Computed values

gas-phase dissociation RuCpCl(CO) → RuCpCl + CO by B2GP-PLYP-D3(BJ)//ωB97X-D3(BJ) (remark: not checked against measurements) → dissociation energy at 0 K 1.64 eV
interface model of monoclinic HfO2(001) on a-SiO2, O atom (bonded to 1 Si at 1.62 Å and 2 Hf at 2.12 to 2.23 Å; at the interface) in a stack by r2SCAN ΔSCF on HSE06 geometries (remark: atoms' shifts narrowly missed their lab check; one small model of the interface) → O 1s BE shift vs. the mean BE inside m-HfO2 0.62 eV
am-InGaZnO4, O atom (bonded to 3 In and 1 Ga; 3.67 Å from the defect) at interstitial H (charge -1; as H on metal; nearest metals Ga at 1.6 Å, In at 2.5 Å, In at 2.8 Å, In at 3.1 Å and Ga at 3.2 Å) by r2SCAN (remark: such values missed their lab check; a learned potential made the glass; usually not the lowest form at this charge) → ¹⁷O NMR quadrupolar coupling parameter C_Q 1.61 MHz, η_Q 0.82
the gas-phase dissociative electron attachment e⁻ + BaMe2 → BaMe + CH3⁻ by ωB97M-V//ωB97X-D3(BJ) (remark: not checked against measurements) → 0 K thermochemical threshold energy 2.10 eV
fluorinated monoclinic ZrO2(-111), with 18.0 F per nm², reaction Zr(HCOO)4* → Zr vacancy + Zr(HCOO)4(g) at a top Zr atom (originally bonded to already come out onto the surface, 6.4 Å from its site, and has 6 F), in a rebuilt form of the surface, 1.33 nm² cell by ωB97M-V//r2SCAN+rVV10 (remark: not checked against measurements; includes a rearrangement of the surface; the surface has many rebuilt forms, and lower ones may exist; the surface is metastable, as it has a lower form) → ΔE_des of the etch product 4.18 eV
bare Cu(111) versus methylated amorphous SiO2 (a model of SiOCH), with 2.8 Si-CH3 and 1.4 OH per nm², initial uptake of triethylaluminium after the inhibitor (dimethylamino)trimethylsilane (100 Pa; a full layer wherever it stays), precursor at 10 Pa by transition-state theory on r2SCAN+rVV10 (no better than guessing on published processes) (remark: this method missed its lab check on sticking probabilities; first steps on ideal surfaces, not a film's selectivity; one patch of a glass that a learned potential made; the slab may have a lower form; this approach missed its lab check on selectivity; uptake on Cu(111) may be too high) → log10[uptake rate on Cu(111) / uptake rate on SiOCH] at 150 °C 11.9, log10[uptake rate on Cu(111) / uptake rate on SiOCH] at 250 °C 10.8, log10[uptake rate on Cu(111) / uptake rate on SiOCH] at 350 °C 9.6
bixbyite In2O3 [Ia-3], interstitial F next to interstitial H, charge +1, spin 1/2, about C1 symmetry, nucleus: O with 4 In at 2.09 to 2.40 Å, 2.45 Å from the atom with the most spin by r2SCAN on HSE06 geometries (remark: the defect's images may have set the spin's place; in a test radical the isotropic part was over 25% off the all-electron value) → a_iso(¹⁷O) -45.6 MHz, axial component of the ¹⁷O hyperfine tensor, (A∥ − A_iso)/2 -58.0 MHz
isolated neutral In–Ba diatomic system, lowest unrestricted SCF solution located by scalar-relativistic r2SCAN → N_α − N_β at R = 1 Å 1, N_α − N_β at R = 1.1 Å 1, N_α − N_β at R = 1.2 Å 1, N_α − N_β at R = 1.3 Å 1, N_α − N_β at R = 1.4 Å 1, N_α − N_β at R = 1.5 Å 1
the aqueous cleavage of the Ta-O bond of TaO(OH)2-OTaO(OH)2 (a cluster model of Ta2O5) by acid hydrolysis with H3O⁺, 6 further explicit waters, etchant at 1 mol/L, hydrolysis by PBE0-D3(BJ)/SMD//B3LYP-D4 (remark: this method missed its lab check; the change with temperature is unreliable; the metal has fewer neighbors than in many solids, so may react far more easily than its film; the metal may hold too few waters; ωB97M-V's barriers on metals are below measured ones; forms with a further bridge, which can be much lower, were left out) → log10 of the Eyring rate constant per bond (s⁻¹) at 80 °C and 1 M etchant 0.0, log10 of the Eyring rate constant per bond (s⁻¹) at 160 °C and 1 M etchant 2.2
a-In–Ga–Zn–O with cation ratio In:Ga:Zn = 1:2:1, Ga atom (neighbours O at 1.84, 1.87, 2.02 and 2.08 Å; H at 1.60 Å; nearest metal Ga at 3.08 Å; 1.6 Å from the defect) at interstitial H (charge -1; as H on metal; nearest metals Ga at 1.6 Å, Ga at 2.4 Å, Ga at 2.7 Å, Ga at 2.8 Å and Zn at 3.4 Å) by LAK on r2SCAN geometries (remark: such values missed their lab check; a learned potential made the glass; usually not the lowest form at this charge; the sign means little, as η is near 1) → quadrupole interaction constant C_Q of the ⁷¹Ga nucleus 20.0 MHz, η_Q 0.94
boron-doped silicon (Fd-3m) with a substitutional dopant concentration of 3.9×10²⁰ cm⁻³ (0.781 at.%), non-SOC calculation, ordered array of neutral impurities, host at its undoped r2SCAN lattice constants by r2SCAN (remark: the same calculation in HSE06 missed its lab check) → calculated carrier-induced bandgap shift at matched hole density (undoped host, uniform neutralising background) 0.008 eV, optical effective mass of the undoped host with the same number of holes in a jellium background 0.344 mₑ, unscreened ħω_p (undoped host, same hole concentration in jellium) 1.25 eV
reaction 3 Ir(C2H4)2Cp(g) + 10 SiH2I2(g) → Ir3Si5(s) + 3 CpH(g) + 5 SiI4(g) + 6 C2H4(g) + 17/2 H2(g) by CCSD(T) with measured sublimation enthalpies and rev-vdW-DF2's formation energy of the solid → ΔH(298 K) of reaction -5.27 eV
free-standing (101) slab of polar orthorhombic (Pca21) HfO2 with 5 cation layers, polar axis ∥ c, adsorbate-free by r2SCAN+rVV10 (remark: not checked against measurements; includes the effect of the field from its faces' net charge; it may have no barrier to the lower form; only metastable) → surface excess energy per unit area relative to the parent crystal, averaged over both sides 2.407 J m⁻², energy difference E − E_m (m: bulk monoclinic P21/c phase) 1138.2 meV per cation, ΔE above the lowest-energy configuration found for the same film 104 meV per cation
corundum (aluminium oxide), C_Al-O_i complex, ground-state structure at each charge state q by r2SCAN (remark: not checked against measurements) → minimum principal component of the elastic dipole tensor, charge state +1, Fermi level at the valence band maximum (positive for expansion) 11.2 eV, P_2 (principal elastic dipole components ordered P_1 ≤ P_2 ≤ P_3, positive = expansive), q = +1, E_F = E_VBM 15.6 eV, highest elastic dipole principal value for the defect with charge +1, Fermi level at the top of the valence band (expansion positive) 18.5 eV
amorphous In-Zn oxide (In:Zn = 1:5), O atom (bonded to 2 In and 2 Zn; 3.02 Å from the defect) at an O vacancy holding two H (charge 0; as two H on metals; the missing O was bonded to 3 In; nearest metals In at 2.0 Å, In at 2.3 Å, In at 2.8 Å, Zn at 3.5 Å and Zn at 3.6 Å) by r2SCAN (remark: not checked against measurements; a learned potential made the glass; with the core hole its sign may differ) → initial-state O 1s core-level binding energy shift relative to the O average in the defect-free film 0.09 eV, initial-state O 1s core-level binding energy shift relative to the same atom in the defect-free structure 0.06 eV
gaseous LuBr3, name: lutetium tribromide by B2GP-PLYP-D3(BJ)//ωB97X-D3(BJ) (remark: not checked against measurements) → IE_v 10.50 eV, adiabatic ionisation energy 10.00 eV, electron affinity at the fixed neutral geometry 1.48 eV, adiabatic electron affinity (EA_a) 1.62 eV, anion VDE 1.77 eV
hydrogenated amorphous silicon carbide (SiC:H) with 42% H (modelled as Si40C44H60), reaction Si-Si + H2O → Si-OH + H-Si of one molecule with one Si-Si bond, at one 2.39 Å bond picked for a low transition state, with the attacked Si bonded to 2 C and 2 Si, and the leaving Si to 1 H, 2 C and 1 Si at angles of 98°, 116° and 116° to the bond, before the molecule comes by r2SCAN+rVV10 (remark: the glass is a bond-switching model) → net atomic charge on the attacked Si (Bader) 1.65 e, net Bader charge on the departing Si 2.00 e
unsupported (110) thin film of fluorite-structured CeO2 (Fm-3m) with 4 cation layers, unpassivated by HSE06 on r2SCAN+rVV10 geometries (remark: this method missed its lab check; the k-mesh can miss a band edge) → ionisation energy I from bulk E_v (mean of top and bottom faces) 6.15 eV
reaction CH3CH* + O* → CH2CH* + OH* on the Ir(111) surface by harmonic transition-state theory on r2SCAN+rVV10//rev-vdW-DF2 (remark: the same calculation in rev-vdW-DF2 missed its lab check on barriers) → log10 of the forward reaction rate per site in s⁻¹ at unit coverages and 200 °C 2.3, log10 of the forward reaction rate per site in s⁻¹ at unit coverages and 300 °C 4.1, log10 of the forward reaction rate per site in s⁻¹ at unit coverages and 400 °C 5.4, base-10 logarithm of the per-site reverse rate constant in s⁻¹ at 300 °C and unit coverages 3.7
Si-O cleavage by aqueous HF/CH3COOH in a Si(OH)3-OSi(OH)3 cluster representing SiO2, explicit solvation by 3 extra waters, 1 molar etchant in preassociated form, associative channel by ωB97M-V/SMD//B3LYP-D4 (remark: this method missed its lab check) → largest free energy barrier at 25 °C measured from the reactants or any preceding minimum 48.8 kJ/mol, lg(k/s⁻¹) per bond from Eyring theory at 25 °C and c(preassociated etchant) = 1 mol/L 4.2
(CH3)3CNH2/Ni(111) by rev-vdW-DF2 (remark: this method missed its lab check) → E_ad (negative = bound) -1.24 eV, formation energy w.r.t. CH4(g) + NH3(g) + H2(g) 1.36 eV
a-In–Ga–Zn–O with cation ratio In:Ga:Zn = 4:2:3, O atom (neighbours Ga at 1.83 Å (which has 3 O), In at 2.11 Å (6 O), In at 2.14 Å (4 O); 2.7 Å from the defect) at an O vacancy holding one H (charge 0; as H on metal; the missing O was bonded to 1 In, 1 Ga and 2 Zn; nearest metals In at 1.7 Å, In at 2.2 Å, In at 2.3 Å, Zn at 2.9 Å and Ga at 3.4 Å) by HSE06 on r2SCAN geometries (remark: a learned potential made the glass; this form is never the stable one in HSE06) → integrated s spin density within the atom's PAW sphere 0.004 electrons, p spin population ρ_p inside the atom's PAW sphere 0.036 electrons
bare TiN(100), ordered monolayer of the thiol C11H24OS (R-SH → RS* + ½ H2, R = 11-hydroxyundecyl), 3.74 molecules per nm², 1 per cell by rev-vdW-DF2 (remark: this kind of calculation missed its lab check; such changes were mostly too negative) → work function shift relative to the uncoated surface 0.79 eV
a-In–Ga–Zn–O with cation ratio In:Ga:Zn = 3:1:2, O atom (bonded to 1 Ga and 3 Zn; 3.61 Å from the defect) at interstitial H (charge -1; as a hydroxyl; nearest metals In at 2.4 Å, In at 2.5 Å, Ga at 2.6 Å, Zn at 2.7 Å and Zn at 2.8 Å) by r2SCAN (remark: not checked against measurements; a learned potential made the glass; metals trap two of the electrons, and in HSE06 such forms are almost never as stable as charge +1; without the cell's charged background, about 0.2 eV higher per unit of positive charge; with the core hole its sign may differ) → initial-state O 1s core-level binding energy shift relative to the O average in the defect-free film -0.19 eV, initial-state O 1s core-level binding energy shift relative to the same atom in the defect-free structure 0.02 eV
bare Cu(111), reaction [C11H19O2]* + HfCp(NMe2)3 → NMe2* + [C11H19O2]Hf(C5H5)(NMe2)2* (HfCp(NMe2)3 = (cyclopentadienyl)tris(dimethylamido)hafnium) at a full inhibitor layer of 2,2,6,6-tetramethyl-3,5-heptanedione (enol) (bound by Hthd → C11H19O2* + ½ H2; 1.3 per nm²), 1.48 nm² cell, gas at 10 Pa by transition-state theory on rev-vdW-DF2//r2SCAN+rVV10 (remark: not checked against measurements; from a constrained structure, not a true saddle; the top may be a constrained point on the way into the layer; with estimated vibrations) → common logarithm of the forward reaction rate coefficient (per second, from the adsorbed state) at 250 °C -2.2
wurtzite GaN alloyed with Lu at 16.7% of the cation sites, film orientation (0001), +3% biaxial strain, single quasi-random Ga40Lu8N48 supercell, lowest unconstrained path located for switching 48 formula units by PBEsol (remark: not checked against measurements) → ferroelectric switching energy barrier 75.3 meV per formula unit
wurtzite GaN alloyed with Y at 33.3% of the cation sites, (0001) film, -2% biaxial strain, Ga32Y16N48 SQS cell, homogeneous polarization switching via the h-BN-like structure by HSE06 on r2SCAN+rVV10 geometries (remark: not checked against measurements) → ferroelectric switching energy barrier 395.0 meV per formula unit
anatase-phase TiO2 with 2 Ti replaced by Ga and 2 O replaced by Cl in a cell of 8 formula units, energetically most favorable arrangement found, stress-free cell (P21), referred to ideal anatase axes with a ≤ b, mechanically clamped single-domain response at 0 K by LDA (remark: the same calculation in r2SCAN+rVV10 missed its lab check; the anatase cell is probably only metastable) → large-signal ε_r (E ∥ b, ±1 MV/cm) 29.0, electric-field-induced polarisation at 1 MV/cm along the stiffer of +b and −b 2.47 μC cm⁻², b-axis energy storage density (ESD) at 1 MV/cm in the stiffer sense 1.23 J/cm³, b-axis polarization induced by a 1 MV/cm field of the softer polarity 2.49 μC cm⁻², ESD at 1 MV/cm along b (softer bias polarity) 1.24 J/cm³
isolated neutral Ni–Sn diatomic system, lowest electronic state found, relative to the separated-atom limit by scalar-relativistic LDA (remark: not checked against measurements) → V(r = 0.3 Å) 8707.9 eV, V(r = 0.35 Å) 5855.5 eV, V(r = 0.4 Å) 4079.7 eV, V(r = 0.45 Å) 2940.5 eV, V(r = 0.5 Å) 2105.9 eV, V(r = 0.6 Å) 1113.0 eV
RuSi (ruthenium monosilicide) [Pm-3m, No. 221], F at a vacancy trap on the Si sublattice, F adjacent to 8 Ru and 6 Si, including the cost of creating the Si vacancy, relative to gas-phase F2 and pure silicon by r2SCAN (remark: not checked against measurements) → dissolution energy neglecting zero-point vibrations -0.20 eV, E_sol (with ZPE) -0.20 eV
W at the Σ11 (113)[1-10] symmetric tilt grain boundary in bcc Mo, substituting for Mo 3.8 Å from the boundary plane, one solute atom per 0.99 nm² by r2SCAN (remark: this method missed its lab check) → segregation energy relative to a substitutional site in bulk Mo (negative = favorable segregation) 0.01 eV
perovskite SrTiO3 with 1 Y substituting for Ti and 1 H interstitial per 4 formula units, most favorable arrangement found, cell and ions relaxed, space group P1, pseudo-cubic axes with a ≤ b ≤ c, monodomain fixed-strain response at 0 K by r2SCAN+rVV10 with PBEsol's Born charges and ε∞ (remark: this method missed its lab check; the cell is polar, so this may be a frozen ferroelectric's response; omits the quantum motion that keeps real SrTiO3 non-polar) → ε_r along a between E = −1 and +1 MV/cm 72.5, P(1 MV/cm) − P(0) along a in the stiffer sense 5.78 μC cm⁻², energy-storage density W at E = 1 MV/cm (E ∥ a, stiffer sense) 2.74 J/cm³, induced polarization along the a axis at 1 MV/cm for the softer field polarity 6.89 μC cm⁻², energy storage density (ESD) at 1 MV/cm in the softer of the ±a directions 3.36 J/cm³